DFT results

When MoF on C/Mo(110) at an C precoverage of 10.7 atoms/nm² (1.12 nm² surface supercell) is calculated with rev-vdW-DF2 (remark: the surface itself rearranges; the layer rearranges into a lower form than its reference; the layer has a lower arrangement that the search missed; may include a further rebuilding of the surface), the shortest bond from adsorbate Mo to surface Mo is 2.70 Å and the adsorbate Mo–F bond length is 1.88 Å.
When C<sub>i</sub> in monoclinic hafnium oxide (P2<sub>1</sub>/c, No. 14) (total spin moment of 1 μB in the +1 charge state and 0 μB in the 0 charge state) is calculated with r²SCAN (remark: this method missed its lab check), the (0/+) CTL above the VBM is 2.88 eV and the (0/+) CTL below the CBM is 1.70 eV.
We ran r²SCAN on Al<sub>C</sub> in molybdenum monocarbide (MoC) (P-6m2, No. 187) (remark: not checked against measurements) and found that its defect formation energy of dissolved Al, carbon chemical potential from diamond, Al from its bulk is 5.50 eV.
We ran r2SCAN+rVV10//rev-vdW-DF2 on the surface reaction SiH<sub>3</sub>Cl* → SiH<sub>3</sub>* + Cl* on the Si-terminated PtSi(011) surface (axes b < a < c) (remark: the same calculation in rev-vdW-DF2 missed its lab check) and found that its forward barrier E<sub>a</sub>,fwd, referenced to the adsorbed reactant is 0.42 eV and its energy of the activated complex relative to the reactant in the gas phase is 0.07 eV.
When the (Zr<sub>Si</sub> + O<sub>i</sub>) complex in alpha-quartz silica (charge +2, spin 1, about C1 symmetry, nucleus: O with 1 O at 1.22 Å, part of the defect and with the most spin) is calculated with HSE, the isotropic ¹⁷O hyperfine constant A<sub>iso</sub> is -39.2 MHz, the ¹⁷O dipolar hyperfine coupling T (A∥ = a<sub>iso</sub> + 2T) is 56.0 MHz, the eQV_zz/h at the ¹⁷O nucleus is -8.11 MHz, the η<sub>EFG</sub> is 0.35, the spin density integrated over the atom's Voronoi cell is 1.173 electrons and the s-projected spin magnetization within the atom's PAW sphere is 0.016 electrons.
We ran rev-vdW-DF2 on AlH2(CH2CHCH2) adsorbed on Al/Rh-terminated RhAl(110) and found that its shortest Al-Rh distance (adsorbate Al, surface Rh) is 2.44 Å, its shortest bond from adsorbate Al to surface Al is 2.89 Å, its shortest H-Rh distance (adsorbate H, surface Rh) is 1.65 Å, its longest Al–C bond in the adsorbed species is 2.48 Å, its r<sub>max</sub>(C–C), adsorbate-internal bonds is 1.49 Å and its adsorbate Al–H bond length is 2.01 Å.
We ran HSE on a vanadium dopant on an Al site in 2H-aluminum nitride (Δμ<sub>i</sub> = 0 for all elements, relative to the elemental phases) (remark: a hybrid suits this metal reservoir poorly; not checked against measurements) and found that its formation energy for E<sub>F</sub> in the middle of the band gap is 1.31 eV, its energetically most favorable charge state, Fermi level halfway between VBM and CBM is 0.00 e, its formation energy (charge +2, Fermi level at VBM) is -2.33 eV, its formation energy (charge +1, Fermi level at VBM) is -1.01 eV, its formation energy (charge 0, Fermi level at VBM) is 1.31 eV and its formation energy (charge -1, Fermi level at VBM) is 5.96 eV.
We ran PBEsol ΔSCF on r2SCAN+rVV10 geometries on a Zr atom (in Cl3Zr; bonded to 3 Cl, and to 3 O of the surface) of the adsorbed product of the step O-H* + ZrCl4 → O-ZrCl3* + HCl on hydroxyl-terminated α-Al<sub>2</sub>O<sub>3</sub>(0001) at a bridging OH coverage of 15.3 nm⁻² (at a coverage of 0.73/nm²) (remark: not checked against measurements; the product may have lower forms; less sure for a transition metal in a compound) and found that its Zr 3d5/2 binding energy shift relative to Zr bonded to 4 Cl in gas-phase ZrCl<sub>4</sub> is -3.08 eV.
We ran r²SCAN on Zn/Si co-substituted wurtzite GaN with cation-site fractions of 16.7% Zn and 16.7% Si ((0001) film, equibiaxial strain -2%, one SQS realization (Ga<sub>32</sub>Zn<sub>8</sub>Si<sub>8</sub>N<sub>48</sub>), single polarization domain) (remark: not checked against measurements) and found that its e33 is 0.44 C m⁻², its e31 is -0.60 C m⁻², its e15 is -0.38 C m⁻² and its piezoelectric modulus e<sub>31</sub>,f of a laterally clamped film is -0.71 C m⁻².
When an O atom (bonded to 2 In and 1 Ga; 2.85 Å from the defect) at an O vacancy holding one H (charge +1; as H on metal; the missing O was bonded to 2 In and 1 Ga; nearest metals Ga at 1.8 Å, In at 2.3 Å, In at 2.4 Å, Ga at 3.3 Å and In at 3.4 Å) in InGaZnO<sub>4</sub> in a low-density amorphous state at 5.24 g/cm³ is calculated with r²SCAN (remark: such values missed their lab check; a learned potential made the glass), the ¹⁷O quadrupole coupling constant (C_Q) is 5.00 MHz and the quadrupolar asymmetry is 0.56.
When In/Y co-substituted wurtzite AlN with cation-site fractions of 4.17% In and 4.17% Y (0 GPa, Al<sub>44</sub>In<sub>2</sub>Y<sub>2</sub>N<sub>48</sub> quasirandom supercell, single configuration) is calculated with DFT-LDA (remark: the same calculation in r2SCAN+rVV10 missed its lab check), the squared thickness-mode coupling factor k_t² is 8.6 %.
When CH<sub>3</sub>NH<sub>2</sub>(ads) on TiN(100) with N/Ti termination is calculated with rev-vdW-DF2, the shortest N-Ti distance (adsorbate N, surface Ti) is 2.29 Å, the adsorbate C–H bond length is 1.10 Å, the adsorbate C–N bond length is 1.48 Å and the adsorbate N–H bond length is 1.02 Å.
We ran rev-vdW-DF2 on SiCH3 adsorbed on Si-terminated MnP-type RhSi(011) (axes b < a < c) (remark: this method missed its lab check) and found that its formation energy E<sub>f</sub> with respect to gaseous CH<sub>4</sub>, SiH<sub>4</sub> and H<sub>2</sub> is -0.54 eV.
We ran rev-vdW-DF2 on the reaction CH<sub>3</sub>C(CH<sub>2</sub>)CHC(CH<sub>3</sub>)CH<sub>2</sub>O* + O* → CH<sub>3</sub>C(CH)CHC(CH<sub>3</sub>)CH<sub>2</sub>O* + OH* on the Ru(0001) surface and found that its d<sub>TS</sub>(C-H), breaking bond is 1.47 Å, its hydrogen-oxygen distance in the activated complex (bond being formed) is 1.28 Å, its imaginary frequency of the transition state (magnitude, rigid slab) is 1570 cm⁻¹, its q<sub>Bader</sub>(ads) at the TS is -1.67 e and its ZPE correction to the forward barrier is -0.15 eV.
When one Br atom on free-standing graphene with a single C vacancy is calculated with rev-vdW-DF2 on r2SCAN+rVV10 geometries (remark: r2SCAN+rVV10 missed the one such barrier measured; partly strain, at r2SCAN+rVV10's lattice constant), the E<sub>TS</sub> for permeation (relative to the free atom) is 2.85 eV and the energy relative to ½ Br2 (at the transition state for passing through) is 4.08 eV.
We ran r²SCAN on interstitial Cl in amorphous Ga2O3 (charge -1, as a chloride ion, with Cl bonded to Ga at 2.36 Å, Ga at 2.46 Å, Ga at 2.59 Å) (remark: a learned potential made the glass) and found that its wavenumber of the highest harmonic normal mode of the defect in a frozen host is 278 cm⁻¹ and its Bader charge q<sub>Bader</sub> of that Cl is -0.66 e.
When Mo<sub>Si</sub> in c-silicon is calculated with HSE, the minimum Mo–Si interatomic distance in charge state 0 is 2.42 Å, the magnitude of the Mo displacement from its lattice site for defect charge 0 is 0.16 Å, the minimum Mo–Si interatomic distance in charge state -1 is 2.37 Å and the magnitude of the Mo displacement from its lattice site for defect charge -1 is 0.11 Å.
When the reaction Si-C + NH3 → Si-NH2 + H-C of one molecule with one Si-C bond in Si<sub>40</sub>O<sub>40</sub>N<sub>18</sub>C<sub>10</sub>H<sub>14</sub> model of amorphous SiOCN with 11 at.% hydrogen (attack at the Si of one SiO1C3 unit, 1.84 Å bond taken as typical, leaving C attached to 2 H and 2 Si at 105°, 109° and 114° to this bond) is calculated with PBE0-D3(BJ) on r2SCAN+rVV10 geometries (remark: the same calculation in r2SCAN+rVV10 missed its lab check on reaction energies; the glass is a bond-switching model), the reaction energy relative to the gas-phase molecule and the pristine glass (negative = exothermic) is 0.51 eV.
When the reaction Ir(C2H4)2(acac)* + H* → Ir(C2H4)2* + Hacac* on Ir(111) (Hacac: acetylacetone (enol), acac: acetylacetonate) is calculated with optB88-vdW//rev-vdW-DF2 (remark: this method puts whole depositions too far uphill), the reaction energy E<sub>rxn</sub>, non-interacting separate adsorbates is -0.30 eV.
We ran r²SCAN on a substrate-free layer, 0.92 nm thick, parallel to the (111) plane of titanium aluminide (TiAl) (P4/mmm, No. 123) (4-atomic-layer film, indexed in the four-atom cell setting) (remark: magnetic here, unlike the bulk, perhaps spuriously; functionals differ widely on its moments) and found that its highest atom-resolved magnetic moment is 1.15 μ_B, its minimum local magnetic moment (negative if antiparallel to the largest) is -0.02 μ_B and its net magnetic moment per 8-atom cell (sum of atomic moments) is 2.96 μ_B.
We ran ωB97M-V without VV10//ωB97X-D3(BJ) on gaseous SiFBr2 (name: dibromofluorosilyl radical) and found that its dipole moment is 0.84 D.
When Mn<sub>i</sub> in cubic gallium arsenide (in the lowest-energy configuration along its migration path) is calculated with GGA-PBEsol (remark: the same calculation in r2SCAN missed its lab check), the principal value of the isotropic elastic dipole tensor, P, for q = +2 and E<sub>F</sub> = E<sub>VBM</sub> (positive = expansive) is 6.9 eV.
When anion dissociation (CBr<sub>3</sub>⁻ → CBr<sub>2</sub> + Br⁻, gas phase) is calculated with ωB97M-V//ωB97X-D3(BJ) (remark: not checked against measurements), the E<sub>diss</sub> at 0 K is 1.29 eV.
We ran CCSD(T)//ωB97X-D3(BJ) on the H⁻ + HOCO⁺ ion-pair channel of gas-phase HCOOH under electron impact (parent molecule: formic acid) (remark: not checked against measurements) and found that its 0 K thermochemical threshold energy is 11.53 eV.
We ran ωB97M-V/SMD//B3LYP-D4 on the first intermediate in the aqueous cleavage of the Si-Ge bond of SiH2(GeH3)-GeH3 (a cluster model of SiGe) by OH⁻ (3 further explicit waters, etchant at 1 mol/L, associative path; at this point: adduct) and found that its WBI(Si–Ge_leaving) is 0.61, its IAO charge on the central Si atom is 0.65 e, its IAO partial charge of the leaving germanium atom is -0.09 e and its WBI of the newly formed Si–O bond is 0.45.
We ran optB88-vdW//rev-vdW-DF2 on the dissociation of adsorbed Ir(CO) into adsorbed Ir and CO on the Si-terminated (011) surface of IrSi (lattice parameters b < a < c) (remark: the same calculation in rev-vdW-DF2 missed its lab check) and found that its forward barrier E<sub>a</sub>,fwd, referenced to the adsorbed reactant is 1.48 eV.
When Hf<sub>Si</sub> in beta-silicon nitride (charge -1, spin 1/2, about Cs symmetry, nucleus: Si with 4 N at 1.72 to 1.74 Å, 4.6 Å from the atom with the most spin) is calculated with HSE (remark: the isotropic part lacks core polarization), the isotropic ²⁹Si hyperfine parameter A<sub>iso</sub> is -65.4 MHz and the axial component b of the ²⁹Si hyperfine tensor (A∥ = a + 2b) is -3.74 MHz.
When the aqueous cleavage of the Si-H bond of SiH(GeH3)F-H (a cluster model of SiGe) by OH⁻ (3 further explicit waters, etchant at 1 mol/L, associative path) is calculated with ωB97M-V/C-PCM//B3LYP-D4 (remark: this method missed its lab check; rough, as its top isn't a saddle), the largest free energy barrier at 25 °C measured from the reactants or any preceding minimum is 52.8 kJ mol⁻¹ and the base-10 logarithm of the per-bond Eyring rate in s⁻¹ at 25 °C and an etchant concentration of 1 mol L⁻¹ is 3.5.
We ran scalar-relativistic MP2 on a two-atom system of uncharged Sc and Re in free space (lowest-lying state found, central collision (b = 0), energy in the centre-of-mass frame) (remark: not checked against measurements; lacks spin-orbit coupling, which matters here) and found that its minimum interatomic separation R<sub>min</sub> in a collision at 100 eV is 1.047 Å.
We ran ωB97M-V/SMD//B3LYP-D4 with no outer waters on [Hf(C<sub>4</sub>H<sub>4</sub>O<sub>6</sub>)(H<sub>2</sub>O)<sub>6</sub>]²⁺ in aqueous solution (square antiprismatic, singlet, ligand bound by 1 alcohol O and 1 carboxyl O, protonated at alcohol O and carboxyl O; ligand, in any protonation state: L-tartrate) and found that its Wiberg bond order from Hf to the ligand's alcohol O is 0.81, its Wiberg bond order of the Hf–O(carboxyl) bond is 0.51, its WBI_min(Hf–OH2) is 0.34 and its maximum Hf–OH₂ Wiberg bond index is 0.40.
When Ti solute at the Cu Σ5(310)[001] STGB (fcc) (Cu-site substitution, solute areal density 2.47 nm⁻²) is calculated with LAK + Landauer transport (remark: the same calculation in r2SCAN missed its lab check on pure metals' clean boundaries; may not be converged), the excess specific resistance relative to the clean boundary is 0.307 fΩ m², the resistance-area product is 0.464 fΩ m², the mean probability of electron backscattering at the interface is 34.6 % and the G/A (Landauer) is 0.7465 ×10¹⁵ S/m².
We ran HSE06 ΔSCF on r2SCAN geometries on an In atom (with a share of the trapped electrons; neighbours O at 2.10, 2.13, 2.16 and 2.35 Å; nearest metal In at 2.83 Å; 3.87 Å from the defect) at interstitial H (charge -1; as a hydroxyl; nearest metals Ga at 2.4 Å, In at 2.8 Å, In at 3.0 Å, In at 3.1 Å and In at 3.1 Å) in amorphous InGaZnO_x (In/Ga/Zn molar ratio 10/1/1) (remark: not checked against measurements; a learned potential made the glass; metals trap two of the electrons, and in HSE06 such forms are almost never as stable as charge +1; includes a lasting rearrangement of the glass; without the cell's charged background, about 0.2 eV higher per unit of positive charge) and found that its E<sub>B</sub>(In 3d) − ⟨E<sub>B</sub>(In 3d, defect-free film)⟩ is -0.15 eV.